First-principles data

H-covered Ge(111) with one adatom bound to each topmost Ge, etch step (*Ge)3GeH + N2O(g) → (*Ge)2GeH-O-*Ge + N2(g) (N2O inserting O into the Ge-Ge back bond), 1.25 nm² surface cell; rev-vdW-DF2//r2SCAN+rVV10 (remark: not checked against measurements); reactant adsorption energy (negative if bound): -0.15 eV; ΔE (separated reactants → separated products): -1.91 eV; energy of reaction from infinitely separated reactants to surface-bound products prior to desorption: -2.01 eV; desorption energy of the gas-phase product: 0.10 eV
a 2-atom Nb cluster on bare AlN(10-10), lowest form found, unreacted with the surface; GGA-PBEsol (remark: the same calculation in r2SCAN+rVV10 missed its lab check); energy gain per atom on clustering of isolated adatoms (positive if clustering is favourable): 0.71 eV; E_(N−1) + E$_1$ − E$_N$ (adsorbed clusters and isolated adatom): 1.42 eV; energy per atom relative to the bulk metal: 2.61 eV
amorphous In$_2$O$_3$ (a-In$_2$O$_3$), In atom (with a share of the trapped electrons; neighbours O at 2.16, 2.19, 2.24, 2.28 and 2.30 Å; nearest metal In at 3.06 Å; 2.09 Å from the defect) at an O vacancy with one H 2.8 Å away (charge -1; as H on metal; the missing O was bonded to 4 In; the metals nearest to the vacant site are In at 1.8 Å, In at 2.1 Å, In at 2.1 Å, In at 2.6 Å and In at 3.7 Å); HSE06 ΔSCF on r2SCAN geometries (remark: not checked against measurements; a learned potential made the glass; it may ionize in a larger cell; metals trap two of the electrons, and in HSE06 such forms are almost never as stable as charge +1; without the cell's charged background, about 0.2 eV higher per unit of positive charge); In 3d core-level shift (CLS) from the mean In binding energy in the pristine film: 0.05 eV
cubic diamond (C), Mo on a lattice site, charge 0, spin 1, about Td symmetry, nucleus: C with 4 C at 1.54 Å, 3.57 Å from the atom with the most spin, mean of 6 alike; PBEsol on HSE06 geometries; ¹³C Fermi contact term a: -0.06 MHz; anisotropic ¹³C HFC A$_{aniso}$ (A∥ = A$_{iso}$ + 2A_aniso): 0.44 MHz; Voronoi spin population of the atom: 0.000 electrons
near-interface V_O at Si(001)/SiO$_2$, interface model 3, 5.7 Å into the amorphous SiO2 from interface 1, total charge 0, reaction: Si-Si + H2O → Si-OH + H-Si; r²SCAN (remark: one path at one site in one model; not checked against measurements); ΔE$_{IS}$ vs. neutral site + H$_2$O(g): -0.38 eV; E$_{TS}$ − E(site⁰) − E(H$_2$O, gas): 0.96 eV; FS energy referenced to the separated reactants, neutral site and gas-phase H$_2$O: -2.19 eV
(Be, Hf)-codoped w-GaN with Be on 4.17% and Hf on 4.17% of cation sites, cell and ions relaxed to zero stress, single Ga$_{44}$Be$_2$Hf$_2$N$_{48}$ SQS cell; HSE06 on r2SCAN+rVV10 geometries (remark: this method missed its lab check); calculated VBM–CBM gap (counting any defect levels): 3.30 eV
reaction CH$_3$CH$_2$I* → CH$_2$CH$_2$I* + H* on Ru(0001) precovered with 0.6 p-cymene per nm², 1.59 nm² cell, cymene: p-cymene; harmonic transition-state theory on rev-vdW-DF2 (remark: this method missed its lab check on clean surfaces' barriers; any barrier to entering the layer is left out; the saddle is mainly another motion than the bond's breaking; may be too fast, as any rise to the separated fragments isn't counted; a reactant or product has no intact minimum; further bonds break past the saddle); decadic logarithm of the reactive sticking coefficient at 300 °C in the absence of blocking by the layer: 0.0
H-passivated Si(100)-2×1 surface made up of H–Si–Si–H dimers, band of the rock of CH2 bonded to C and N (mixed with the rock of CH3 bonded to C; 6 modes per cell) at the reacting site after the step Si-H* + Hf(NEt2)4 → Si-Hf(NEt2)3* + HNEt2, cell area 1.2 nm²; GGA-PBEsol (remark: not checked against measurements; the product may have lower forms; rough, from few k-points); infrared intensity per cell, sum of the two in-plane polarizations: 35 km/mol
p(2×1)-O/Mo(110) (0.5 ML, threefold hollow), Cl atom (bonded to Hf, and to Mo of the surface) of intact adsorbed HfCp2Cl2, θ = 0.89 nm⁻²; r2SCAN+rVV10; Cl-Hf bond distance: 2.64 Å; adsorbate–substrate bond distance d(Cl–Mo): 2.62 Å; z coordinate relative to the highest non-hydrogen atom of the slab without adsorbate: 1.5 Å
dissociation of adsorbed cyclo[C(CH$_3$)(SiI$_3$)CHCHCHCH] into adsorbed cyclo[C(CH$_3$)(SiI$_2$)CHCHCHCH] and adsorbed I on the Si-terminated (210) surface of HfSi (cell axes ordered b < c < a); r2SCAN+rVV10//rev-vdW-DF2 (remark: the same calculation in rev-vdW-DF2 missed its lab check; an adsorbate has partly split; the barrier may be too low, as DFT didn't follow the whole path; it probably has a faster way to split); activation barrier relative to the adsorbed reactant: 0.00 eV
the reaction CH3CCH* → CH2CCH* + H* on Al/Cu-terminated θ-CuAl2(101); optB88-vdW//rev-vdW-DF2 (remark: not checked against measurements); ΔE$_r$ (each adsorbed species calculated separately): 0.44 eV
RuCl2(CO)3 adsorbed on Ru/Si-terminated CsCl-type RuSi(110) precovered with 16.5 Ru per nm², 0.97 nm² cell; rev-vdW-DF2 (remark: the program warned about an electronic state; an adsorbed state may be short-lived; it may split as it lands); shortest bond from adsorbate Ru to surface Ru: 2.68 Å; smallest bond length between C of the adsorbate and Ru of the surface: 2.04 Å; smallest bond length between O of the adsorbate and Ru of the surface: 2.04 Å; smallest bond length between Cl of the adsorbate and Ru of the surface: 2.30 Å; longest Ru-C bond length in the adsorbate: 2.02 Å; longest C-O bond length in the adsorbate: 1.28 Å
amorphous Ga-Zn-O with Ga:Zn = 1:5, Ga atom (bonded to 4 O at 1.82 to 1.89 Å) (the lower in coupling of 2 such), no defects, quench #7; r2SCAN with semicore states (remark: such values missed their lab check; a learned potential made the glass); ⁷¹Ga quadrupole coupling C_Q (eQV_zz/h): 13.7 MHz
H atom transfer from adsorbed HCO to the Si-terminated Mo$_5$Si$_3$(110) surface, leaving CO*; harmonic transition-state theory on RPBE//rev-vdW-DF2; decadic logarithm of the forward rate coefficient in s⁻¹ at 200 °C: 7.4; decadic logarithm of the forward rate coefficient in s⁻¹ at 300 °C: 8.4; decadic logarithm of the forward rate coefficient in s⁻¹ at 400 °C: 9.2; base-10 logarithm of the per-site reverse rate constant in s⁻¹ at 300 °C and unit coverages: -1.3
isolated Al adatom on Cu(110); transition-state theory on r2SCAN+rVV10 (remark: this method missed its lab check on barriers); hopping rate per path in the easiest direction at 25 °C: 4.8e+08 s⁻¹; hopping rate per path in the easiest direction at 100 °C: 2.9e+09 s⁻¹; hopping rate per path in the easiest direction at 250 °C: 2.2e+10 s⁻¹; hopping rate per path in the easiest direction at 400 °C: 6.9e+10 s⁻¹
HCl* → Cl* + H* on Si-terminated NbSi$_2$(10$\bar{1}$2) with 5.2 Cl/nm² preadsorbed, surface cell area 1.53 nm²; rev-vdW-DF2 (remark: not checked against measurements); ΔE$_r$ (each adsorbed species calculated separately): -1.02 eV
ZrB$_2$ in P6/mmm, Mn hopping between interstitial positions; r²SCAN (remark: not checked against measurements; may not be converged with the cell's size); highest saddle-point energy along the Mn diffusion path relative to bulk Mn: 9.64 eV
RhAl in Pm$\bar{3}$m, stretched along [111], otherwise unconstrained; GGA-PBEsol (remark: not checked against measurements; in r2SCAN an instability sets in before the peak); engineering tensile strain at peak stress: 25 %
second intermediate in the aqueous cleavage of the Si-O bond of Si-OH at a corner of the cube Si8O12, whose other corners bear H (a cluster model of SiO2) by water, 3 further explicit waters, in pure water, associative path; at this point: adduct; ωB97M-V/SMD//B3LYP-D4; Wiberg index of the scissile Si–O bond to the leaving group: 0.72; IAO net charge q(Si) of the central atom: 1.88 e; IAO partial charge of the leaving oxygen atom: -0.92 e
gaseous TiCp(OMe)3, name: (cyclopentadienyl)trimethoxotitanium; G0W0@ωB97X-D3(BJ)//ωB97X-D3(BJ) (remark: not checked against measurements); binding energy of occupied level 13, counted from the highest, with levels of like energy grouped: 15.2 eV; binding energy of occupied level 14, counted from the highest, with levels of like energy grouped: 15.3 eV; binding energy of occupied level 15, counted from the highest, with levels of like energy grouped: 17.8 eV; binding energy of occupied level 16, counted from the highest, with levels of like energy grouped: 18.3 eV; binding energy of occupied level 17, counted from the highest, with levels of like energy grouped: 21.5 eV; binding energy of occupied level 18, counted from the highest, with levels of like energy grouped: 22.8 eV
gaseous HfCp2Br2, name: dibromobis(cyclopentadienyl)hafnium; G0W0@ωB97X-D3(BJ)//ωB97X-D3(BJ) (remark: not checked against measurements); binding energy of occupied level 13, counted from the highest, with levels of like energy grouped: 18.5 eV; binding energy of occupied level 14, counted from the highest, with levels of like energy grouped: 22.7 eV; binding energy of occupied level 15, counted from the highest, with levels of like energy grouped: 22.7 eV; binding energy of occupied level 16, counted from the highest, with levels of like energy grouped: 22.9 eV; binding energy of occupied level 17, counted from the highest, with levels of like energy grouped: 23.0 eV; binding energy of occupied level 18, counted from the highest, with levels of like energy grouped: 27.5 eV
zinc-blende CdTe in F-43m, Na on Cd's site, charge -1, atom: Cd with 4 Te at 2.79 to 2.86 Å, 4.7 Å from the defect; r²SCAN; QTAIM atomic charge of Cd in the ground state: 0.60 e; Δq$_{Bader}$(Cd) relative to the pristine bulk: -0.01 e
amorphous In-Zn-O with In:Zn = 1:5, In atom (bonded to 6 O; 3.91 Å from the defect) at interstitial H (charge -1; as H on metal; nearest metals Zn at 1.7 Å, Zn at 1.7 Å, Zn at 2.9 Å, Zn at 3.1 Å and Zn at 3.2 Å); r²SCAN (remark: not checked against measurements; a learned potential made the glass; usually not the lowest form at this charge; without the cell's charged background, about 0.2 eV higher per unit of positive charge; with the core hole its sign may differ); In 1s binding energy shift without final-state effects, relative to the In average in the defect-free film: 0.11 eV; change in the atom's initial-state In 1s binding energy on introducing the defect: 0.10 eV
GaAs, defect pair of Be on the Ga site and a Ga antisite on the As site, charge +1, atom: Be with 3 As at 2.21 to 2.22 Å and 1 Ga at 2.79 Å, part of the defect; PBEsol ΔSCF on r2SCAN geometries (remark: such values missed their lab check, which had only other elements; the ground state's spin is unsure; one k-point can split like atoms by about 0.3 eV; less sure, as charge may have moved towards the hole); Be 1s XPS chemical shift vs. Be on the Ga site (q = -1): 0.57 eV
WC in P$\bar{6}$m2, Cd diffusion via vacancies, substitutional on the C site, paired with a C vacancy, chemical potentials limited by the elemental phases or spontaneous vacancy formation, competing compounds neglected; RPBE on r2SCAN geometries (remark: the same calculation in r2SCAN missed its lab check; an upper bound; diffusion in real samples may be far faster); activation energy of diffusion with equilibrium vacancies, W-rich: 4.37 eV; activation energy of diffusion with equilibrium vacancies, C-rich: 4.78 eV
a-InGaZnO (In:Ga:Zn = 3:1:1), O atom (bonded to 2 In, 1 Ga and 1 Zn; 2.55 Å from the defect) at an O vacancy holding one H (charge +1; as H on metal; the missing O was bonded to 2 In, 1 Ga and 1 Zn; nearest metals Ga at 1.7 Å, In at 2.2 Å, In at 2.3 Å, Zn at 2.7 Å and Ga at 3.2 Å); r²SCAN (remark: not checked against measurements; a learned potential made the glass; includes a lasting rearrangement of the glass; without the cell's charged background, about 0.2 eV higher per unit of positive charge; with the core hole its sign may differ); O 1s binding energy shift without final-state effects, relative to the O average in the defect-free film: 0.47 eV; change in the atom's initial-state O 1s binding energy on introducing the defect: 0.18 eV
Ni_i in amorphous Hf$_2$Si$_2$O$_5$N$_2$, charge state +2, ground-state site in each structural model, averaged over models; r²SCAN (remark: a learned potential made the glass); Bader charge on the Ni atom: 1.23 e; M$_{tot}$: 2 μ_B
Si$_3$N$_4$ capped with SiO$_2$, N atom (bonded to 3 Si at 1.77 to 1.81 Å; 4.6 Å from the defect's centre; 5.2 Å into the amorphous Si3N4 from the other interface) at an N vacancy (charge 0; spin moment 1 μB; 6.2 Å into the amorphous Si3N4 from the interface) in a stack; PBEsol ΔSCF on HSE06 geometries (remark: atoms' shifts narrowly missed their lab check; one small model of the interface); initial-state contribution to the N 1s core-level shift relative to the mean line position inside defect-free amorphous Si$_3$N$_4$: 0.70 eV; final-state term in ΔE$_B$(N 1s), taking the interior mean of the defect-free amorphous Si$_3$N$_4$ as zero: -0.24 eV
the gas-phase protolysis PtF6 + HI → PtF5I + HF; ωB97M-V//ωB97X-D3(BJ) (remark: this method missed its lab check on transition metals' reaction enthalpies; strong spin-orbit coupling is left out); H(products) − H(reactants) at 298 K: -217.6 kJ mol⁻¹; free enthalpy of reaction Δ$_r$G at 100 °C and 1 bar: -224.3 kJ mol⁻¹; free enthalpy of reaction Δ$_r$G at 200 °C and 1 bar: -225.7 kJ mol⁻¹; free enthalpy of reaction Δ$_r$G at 300 °C and 1 bar: -227.2 kJ mol⁻¹; free enthalpy of reaction Δ$_r$G at 400 °C and 1 bar: -228.6 kJ mol⁻¹
breakdown of CHCCHCHO already adsorbed on platinum (111) into CCHCHO* and CH*; RPBE//rev-vdW-DF2 (remark: the saddle has no imaginary mode on a rigid slab); activation barrier relative to the adsorbed reactant: 1.03 eV
Si-Br bond cleavage in Si(SiH$_3$)$_3$-Br (cluster model of halogen-etched Si) by aqueous HF$_2$⁻, with 2 extra explicit water molecules and 1 M etchant, via an associative route; r2SCAN-D4/SMD//B3LYP-D4 (remark: this method missed its lab check; the change with temperature is unreliable; rough, as its top isn't a saddle); base-10 logarithm of the per-bond Eyring rate in s⁻¹ at 80 °C and an etchant concentration of 1 mol L⁻¹: 7.2
amorphous HfO2 with 6.7 F per nm², surface Hf atom (bonded to 5 O and F, and to O of the adsorbate; 3.3 Å below the adsorbate-free surface's top heavy atom) beside intact adsorbed hexafluoroacetylacetone (enol), coverage 0.84 per nm²; PBEsol ΔSCF on r2SCAN+rVV10 geometries (remark: its lab check passed, but had no case like this; one small patch, and a learned potential made the glass; the surface is metastable, as it has a lower form; its calibration, in a metal, may not carry over; a bond of the surface opens; less sure for a transition metal in a compound); BE(Hf 4f7/2) relative to E$_{vac}$ of the surface prior to adsorption (single-line experimental calibration): 22.04 eV